First-principles data

compound & case & functional & remark & HOMO energy relative to the vacuum level on the atom's side [eV] & LUMO energy relative to the vacuum level on the atom's side [eV] \\
\hline
one copper atom on an unsupported 1H-phase MoSe2 monolayer with one selenium vacancy on the upper side & where it lands from above, in a periodic sheet of 80 atoms & HSE06+rVV10 on r²SCAN+rVV10 geometries & - & -5.24 & -4.38 \\
one Mo atom on free-standing monolayer 1H-WSe2 with two neighbouring empty Se columns & where it lands, in a periodic sheet of 77 atoms & HSE06+rVV10 on r²SCAN+rVV10 geometries & - & -5.33 & -4.14 \\
one cobalt atom on an unsupported 1T-phase HfSe2 monolayer with one selenium vacancy on the upper side & where it lands from above, in a periodic sheet of 47 atoms & r²SCAN+rVV10 & the spin state depends on the k-mesh & -4.89 & -4.79 \\
single In atom on freestanding 1T-HfS2 monolayer with two S vacancies at nearest sites on opposite faces & where it lands, in a periodic sheet of 46 atoms & HSE06+rVV10 on r²SCAN+rVV10 geometries & the spin state depends on the k-mesh & -4.91 & -4.61 \\
Pt adatom on freestanding 1H-MoS2 (monolayer) with a triple S-column vacancy around one ring & where it lands, in a periodic sheet of 75 atoms & r²SCAN+rVV10 & - & -5.71 & -5.27 \\
one Cu atom on unsupported 1T-PtSe2 monolayer with one missing Pt atom & where it lands from above, in a periodic sheet of 47 atoms & HSE06+rVV10 on r²SCAN+rVV10 geometries & the spin state depends on the k-mesh & -5.04 & -4.48 \\
Pd adatom on freestanding 1H-MoS2 (monolayer) with a triple S-column vacancy around one ring & where it lands, in a periodic sheet of 75 atoms & HSE06+rVV10 on r²SCAN+rVV10 geometries & - & -6.04 & -5.31 \\
single W adatom on a free-standing pristine InSe monolayer & where it lands, in a periodic sheet of 64 atoms & HSE06+rVV10 on r²SCAN+rVV10 geometries & - & -4.84 & -4.09 \\
single Au atom on free-standing monolayer 1H-WS2 with one S of the top layer substituted by O & where it lands from above, in a periodic sheet of 81 atoms & HSE06+rVV10 on r²SCAN+rVV10 geometries & - & -5.50 & -4.26 \\
one Ru atom on free-standing monolayer 1H-MoS2 with three empty S columns about one ring & where it lands, in a periodic sheet of 75 atoms & r²SCAN+rVV10 & - & -5.69 & -5.13 \\
one niobium atom on an unsupported 1T-phase PtSe2 monolayer with one selenium vacancy on the upper side & where it lands from above, in a periodic sheet of 47 atoms & HSE06+rVV10 on r²SCAN+rVV10 geometries & - & -5.88 & -4.07 \\
one Sb atom on free-standing monolayer 1H-MoSe2 with a vacancy of one Mo and all its six Se neighbours & where it lands, in a periodic sheet of 74 atoms & HSE06+rVV10 on r²SCAN+rVV10 geometries & - & -5.60 & -5.05 \\
isolated Au atom on a suspended pristine 1H-MoSe2 monolayer & where it lands, in a periodic sheet of 81 atoms & r²SCAN+rVV10 & - & -5.10 & -4.59 \\
one Ag atom on free-standing monolayer 1H-MoS2 with three empty S columns about one ring & where it lands, in a periodic sheet of 75 atoms & r²SCAN+rVV10 & - & -5.56 & -5.16 \\
Mo single atom on defective free-standing 1H-WS2 monolayer with one missing W atom & where it lands, in a periodic sheet of 80 atoms & r²SCAN+rVV10 & - & -5.96 & -4.02 \\
single Ta adatom on a free-standing pristine 1T-PtSe2 monolayer & where it lands, in a periodic sheet of 48 atoms & r²SCAN+rVV10 & the spin state depends on the k-mesh & -4.97 & -4.65 \\